(Sc, Ta) co-doped monoclinic Hf0.5Zr0.5O2 (P21/c) with 3.12% Sc and 3.12% Ta on the cation sites, zero pressure, one Hf15Zr15ScTaO64 SQS
functional: HSE06
remark: not checked against measurements
theoretical energy gap (counting any defect levels): 5.22 eV

clean (110) facet of Mo, reaction C5H13O2Si* + H2O → C5H14O2Si + OH* at a full inhibitor layer of trimethoxy(propyl)silane (bound by Si(nPr)(OMe)3 → SiC5H13O2* + CH2O* + ½ H2; 2.0 per nm²), lateral cell area 1.54 nm², under 10 Pa of gas
functional: transition-state theory on optB88-vdW//r2SCAN+rVV10
remark: r2SCAN+rVV10 missed its lab check on layers' densities and losses; other bonds change too; the saddle may be that of another motion
log10(k_rev/s⁻¹) at 250 °C: 7.2

Ge, carbon in an interstitial position, net magnetization 1 μB (q = +1), 0 μB (q = 0)
functional: HISS
remark: the spin is unsure; such values missed their lab check
E_rel (q = +1, from the q = 0 geometry): 0.15 eV
Huang–Rhys factor S for relaxation in charge state +1 from the geometry of charge state 0: 7.1
accepting-mode phonon energy ħΩ for charge state +1, along the +1/0 configuration coordinate: 21 meV
E_rel (q = 0, from the q = +1 geometry): 0.14 eV
Huang–Rhys factor S for relaxation in charge state 0 from the geometry of charge state +1: 6.8
accepting-mode phonon energy ħΩ for charge state 0, along the +1/0 configuration coordinate: 21 meV

H-covered 4H-SiC(000-1) with bilayer steps, apart from the reacting sites, reaction N2(g) → N2* (addition to dangling bonds; one N atom bonds to each site) at an atom of a step's edge and a top atom bonded to it (bare Si and bare C), surface supercell of 2.62 nm²
functional: transition-state theory on rev-vdW-DF2//r2SCAN+rVV10
remark: r2SCAN+rVV10 missed its lab check on barriers
log rate (base 10, s⁻¹ per free site) with the gas at 1 Torr as the initial state, at 1100 °C: -1.7
log rate (base 10, s⁻¹ per free site) with the gas at 1 Torr as the initial state, at 1350 °C: -1.0
log rate (base 10, s⁻¹ per free site) with the gas at 1 Torr as the initial state, at 1600 °C: -0.6

pseudomorphic W overlayer on Pt(110), 1 monolayer
functional: r2SCAN+rVV10
remark: the slab's magnetism may be an artefact
E_vac − EF: 4.16 eV
closest film–substrate contact to Pt, first film layer: 2.56 Å
q_Bader per atom (first layer): 0.85 e
surface-layer spin moment per atom, magnitude, from Hirshfeld analysis: 0.04 μ_B
d-band center (εd) of the topmost layer relative to EF: -0.51 eV

silicon-doped tetragonal-phase Hf0.5Zr0.5O2 (P42/nmc), doping level 6.25% of cation sites, Hf15Zr15Si2O64 SQS supercell, one configuration, matched to the polar phase's (111) plane at 0% biaxial strain, own lowest-energy orientation
functional: HSE06 on r2SCAN+rVV10 geometries
remark: the same calculation in r2SCAN+rVV10 missed its lab check; the tetragonal cell is distorted, and is tetragonal only on average
energy relative to the polar orthorhombic Pca2_1 film: -18.6 meV per formula unit

polar o-phase (Pca21) ZrO2 (001) film with 2 layers of metal ions and vacuum on both sides, c as the polar axis, each termination takes up 2 H2O per cell of area 27 Å², terminations named for their as-cleaved polarity
functional: HSE06 on r2SCAN+rVV10 geometries
remark: the same calculation in r2SCAN+rVV10 missed its lab check; the film left that phase as it relaxed, and what it became depends on the search; rough, as the bare film leaves this phase
energy of adsorption on the initially bare film, per H2O (negative when energetically favoured): -1.073 eV

gas-phase reaction LaCl2(NEtMe) → LaCl2 + NEtMe
functional: a collision-limit estimate on CCSD(T)//PBE0-D3(BJ)
remark: not checked against measurements
common logarithm of an upper bound on the high-pressure-limit rate constant in s⁻¹ at 200 °C: -21.6
common logarithm of an upper bound on the high-pressure-limit rate constant in s⁻¹ at 300 °C: -14.4
common logarithm of an upper bound on the high-pressure-limit rate constant in s⁻¹ at 400 °C: -9.4

aqueous [Pd(C2H3O2)(H2O)3]⁺ ion, square planar, singlet, ligand bound by 1 carboxyl O; ligand, in any protonation state: acetate
functional: ωB97M-V/SMD//B3LYP-D4 with no outer waters
Pd–O(carboxyl) Wiberg bond index: 0.43
Pd–Ow Wiberg bond index (min): 0.28
maximum palladium–water bond order (Wiberg): 0.36

tetragonal (P42/nmc) phase of HfO2 doped with Ca on 3.12% of cation sites, with 1.56% of the O sites vacant for charge compensation, zero pressure, one Hf31CaO63 SQS
functional: HSE06
remark: the same calculation in r2SCAN+rVV10 missed its lab check; the tetragonal cell is distorted, and is tetragonal only on average; linear only in small fields; functionals disagree widely
⟨ε^S⟩, static relative permittivity: 32.0
lowest principal low-frequency permittivity at constant strain, electronic plus ionic: 19.1
middle eigenvalue of the static dielectric tensor at fixed strain: 33.9
largest eigenvalue of the static dielectric tensor at fixed strain: 42.9

bare NiSi(010), in the setting Pnma, whose b is the shortest axis, F atom (in F5Mo; bonded to Mo; one of 2 alike) of reacted MoF6 (split into F4Mo (on Ni and Si) and 2 × F (on Si)), coverage 0.89 per nm²
functional: r2SCAN ΔSCF on r2SCAN+rVV10 geometries
remark: not checked against measurements; the thin slab distorts; the surface is metastable, as it has a lower form; other products may be lower
F 1s CLS vs. Mo-bonded F in gas-phase MoF6 (WF of the adsorbate-free surface added): -4.88 eV
F 1s binding-energy shift excluding final-state relaxation, relative to F bound to Mo in gaseous MoF6 and aligned to the vacuum level by adding the adsorbate-free work function: -2.06 eV
F 1s core-level shift minus its initial-state part, both relative to F bonded to Mo in gas-phase MoF6 and with the adsorbate-free surface work function added: -2.82 eV

gas-phase reaction Ga(guan) → Ga + guan, guan: N,N'-diisopropyl-2-dimethylamidoguanidinato
functional: CCSD(T)//PBE0-D3(BJ)
remark: not checked against measurements; the program warned about an electronic state
enthalpy of bond dissociation at 298 K: 384.5 kJ/mol

Ni3Sn (Pmmn), r2SCAN structure, axes a < c < b
functional: r2SCAN with spin–orbit coupling
areal ballistic conductance for transport normal to the (001) plane: 0.748 ×10¹⁵ S/m²
areal ballistic conductance for transport normal to the (100) plane: 0.754 ×10¹⁵ S/m²
areal ballistic conductance for transport normal to the (010) plane: 0.654 ×10¹⁵ S/m²
areal ballistic conductance for transport normal to the (110) plane: 0.749 ×10¹⁵ S/m²
areal ballistic conductance for transport normal to the (101) plane: 0.804 ×10¹⁵ S/m²
areal ballistic conductance for transport normal to the (011) plane: 0.693 ×10¹⁵ S/m²

a-In-Ga-O (cation ratio In:Ga = 3:1), Ga atom (bonded to 4 O; 2.84 Å from the defect) at interstitial H (charge -1; as H on metal; nearest metals In at 1.8 Å, In at 2.0 Å, Ga at 2.8 Å, In at 3.0 Å and Ga at 3.7 Å)
functional: r²SCAN
remark: not checked against measurements; a learned potential made the glass; usually not the lowest form at this charge; without the cell's charged background, about 0.2 eV higher per unit of positive charge; with the core hole its sign may differ
initial-state Ga 1s core-level binding energy shift relative to the Ga average in the defect-free film: -0.31 eV
defect-induced initial-state shift in the Ga 1s binding energy of the same atom: -0.07 eV

the gas-phase reaction Sc(Me-amd)Cp2 → Sc(CH3NC(CH3)NCH2)Cp2 + H, Me-amd: N,N'-dimethylacetamidinate
functional: ωB97M(2)//PBE0-D3(BJ)
remark: not checked against measurements
enthalpy change for the reaction at 298 K: 360.7 kJ/mol

MeSH adsorbed on bare Co(0001), coverage 1.19 per nm², intact
functional: rev-vdW-DF2
remark: at best metastable, as a reacted form is lower in r2SCAN+rVV10
length of the shortest adsorbate-to-surface S-Co bond: 2.20 Å

zinc blende Al0.75Sc0.25N with Lu on 2.08% of the cation sites, stress-free, one quasi-random Al35Sc12LuN48 cell
functional: LDA
remark: not checked against measurements
energy referenced to the wurtzite polymorph: 102.8 meV per formula unit

Au_4 cluster adsorbed on W(110), unreacted on the surface
functional: r2SCAN+rVV10
remark: this method missed its lab check; a larger cell may hold a lower, longer shape
energy of the heaped or upright form less the flat-lying form: 0.81 eV

clean (111) facet of Cu, reaction C5H7O2* + NH3 → Hacac + NH2* at a full inhibitor layer of acetylacetone (enol) (bound by Hacac → C5H7O2* + ½ H2; 2.7 per nm²), supercell area of 1.48 nm²
functional: RPBE//r2SCAN+rVV10
remark: r2SCAN+rVV10 missed its lab check on layers' densities and losses; includes a rearrangement of the surface; other bonds change too
ETS − EIS, with the adsorbed state as initial state (IS): 0.34 eV

gaseous Si(SH)2, name: bis(sulfanyl)silicon
functional: ωB97M-V without VV10//ωB97X-D3(BJ)
electric dipole moment: 1.29 D

CF* on Ir(111)
functional: rev-vdW-DF2
remark: this method missed its lab check
ΔEf (vs. CH4(g), HF(g), H2(g)): 1.03 eV

a-In–Ga–Zn–O with cation ratio In:Ga:Zn = 1:1:4, O atom (bonded to 1 Ga and 2 Zn; 3.25 Å from the defect) at an O vacancy holding one H (charge -1; as H on metal; the missing O was bonded to 1 Ga and 2 Zn; nearest metals Ga at 1.9 Å, Zn at 2.0 Å, Zn at 2.5 Å, Zn at 3.5 Å and Zn at 3.6 Å)
functional: r²SCAN
remark: such values missed their lab check; a learned potential made the glass; metals trap two of the electrons, and in HSE06 such forms are almost never as stable as charge +1; includes a lasting rearrangement of the glass
electric quadrupole coupling constant C_Q of the O-17 nucleus: 5.33 MHz
EFG asymmetry parameter η: 0.47

Si dangling bond (backed by three Si) near the interface of HfO2/nitrided SiO2 on Si(001), 1.1 Å below the upper SiO2/Si(001) interface (interface 1), in the Si
functional: r²SCAN
remark: one site in one model; the same calculation in HSE06 failed its lab check
(+1/0) charge transition level above the Si VBM: 0.11 eV
(0/-1) charge transition level above the Si VBM: 0.47 eV

TiN(001)/m-HfO2(010)/TiN(001) stack with 3.7 extra O atoms per nm², Ti atom (bonded to 5 N at 2.06 to 2.13 Å; 2.2 Å from the defect's centre; 2.1 Å into the electrode from the electrode's outer plane) at an N vacancy (4.2 Å into the electrode from the electrode's outer plane) in a stack
functional: r2SCAN ΔSCF
remark: atoms' shifts narrowly missed their lab check; one small model of the interface
Ti 2p core-level shift (CLS) referenced to the same atom in the defect-free cell: -0.32 eV